Computed values

Crystal  Case  Method  Remark  E(+1/-1) − EV, with EV of Si [eV]
interstitial Ti atom close to the interface between SiO2 and Si(001) (model no. 2)  1.0 Å into the Si from interface 1, bonded to 3 O + 1 Si at charge +2, bonded to 3 O + 1 Si at charge -1  HISS  one site in one model  1.05